DFT results

According to PBE0-D3(BJ)/SMD//B3LYP-D4, the aqueous cleavage of the Ti-N bond of Ti(OH)3-NH2 (a cluster model of the oxidised surface of a nitride of Ti) by H3PO4 (3 further explicit waters, etchant at 1 mol/L, a path on which the metal first binds the new group) (remark: this method missed its lab check; the change with temperature is unreliable; the metal has fewer neighbors than in many solids, so may react far more easily than its film; the metal may hold too few waters; ωB97M-V's barriers on metals are below measured ones) has a log10 of the Eyring rate constant per bond (s⁻¹) at 80 °C and 1 M etchant of 5.8 and a log10 of the Eyring rate constant per bond (s⁻¹) at 160 °C and 1 M etchant of 7.3.
According to PBE0-D3(BJ)/SMD//B3LYP-D4, the aqueous cleavage of the Si-Si bond of SiH2(NH2)-SiH3 (a cluster model of silicon-rich nitride) by F⁻ (3 added explicit waters, c(etchant) = 1 mol/L, along the associative path) (remark: this method missed its lab check; the change with temperature is unreliable) has a log10 of the Eyring rate constant per bond (s⁻¹) at 80 °C and 1 M etchant of 0.8.
At the ωB97M-V/C-PCM//B3LYP-D4 level, the aqueous cleavage of the Si-N bond of Si(SiH3)2(NH2)-NHSiH3 (a cluster model of silicon-rich nitride) by F⁻ (3 added explicit waters, c(etchant) = 1 mol/L, along the associative path) (remark: this method missed its lab check; the change with temperature is unreliable; rough, as its top isn't a saddle; ωB97M-V's Si-N barriers are far below those from measured etch rates) shows a log10 of the Eyring rate constant per bond (s⁻¹) at 80 °C and 1 M etchant of -0.8.
At the LC-ωPBE-D3(BJ)/SMD//B3LYP-D4 level, H$_3$O⁺-assisted cleavage of the Si–N bond by HF in water for the SiF$_3$-N(CH$_3$)$_2$ cluster model of SiCN (microsolvated by 3 additional H2O, c(preassociated etchant) = 1 mol/L, associative path) (remark: this method missed its lab check; the change with temperature is unreliable; ωB97M-V's Si-N barriers are far below those from measured etch rates) shows a log10 of the reaction rate per bond in 1/s from the Eyring equation at 80 °C with the preassociated etchant complex at 1 M of 2.1.